{"formula": "tetragonal WPd6Ag", "sg": "P4/mmm", "xc": "r2SCAN", "B_0 [GPa]": 190}
{"formula": "orthorhombic LaTaON2 (lanthanum tantalum oxynitride)", "sg": "Pmc2_1", "xc": "r2SCAN", "B_0 [GPa]": 179}
{"formula": "monoclinic Zr2Te3", "sg": "P2_1/m", "xc": "r2SCAN+rVV10", "B_0 [GPa]": 48}
{"formula": "orthorhombic ErNiSn", "sg": "Pnma", "xc": "r2SCAN", "B_0 [GPa]": 102}
{"formula": "tetragonal Fe2PdPt", "sg": "P4/mmm", "xc": "r2SCAN", "B_0 [GPa]": 199}
{"formula": "CsAuCl3", "sg": "Pm-3m", "xc": "r2SCAN+rVV10", "B_0 [GPa]": 46}
{"formula": "tetragonal La2GeMoO8", "sg": "I-4", "xc": "r2SCAN", "B_0 [GPa]": 132}
{"formula": "Ti4MnCo", "sg": "P4/mmm", "xc": "r2SCAN", "B_0 [GPa]": 111}
{"formula": "CaAg2Te2", "sg": "P-3m1", "xc": "r2SCAN+rVV10", "B_0 [GPa]": 50}
{"formula": "Co2AsP", "sg": "P21/m", "xc": "r2SCAN", "B_0 [GPa]": 177}
{"formula": "hexagonal BaLaPd4In2", "sg": "P-6m2", "xc": "r2SCAN", "B_0 [GPa]": 63}
{"formula": "monoclinic TiPd4Al", "sg": "C2/m", "xc": "r2SCAN", "B_0 [GPa]": 170}
{"formula": "triclinic SrAs2Se4", "sg": "P1", "xc": "r2SCAN+rVV10", "B_0 [GPa]": 22}
{"formula": "hexagonal Ni3Ge", "sg": "P6_3/mmc", "xc": "r2SCAN", "B_0 [GPa]": 215}
{"formula": "MgMnSn4", "sg": "I4/mcm", "xc": "r2SCAN", "B_0 [GPa]": 51}
{"formula": "tetragonal ordered BaIn2.5Ga1.5", "sg": "P-4m2", "xc": "r2SCAN", "B_0 [GPa]": 44}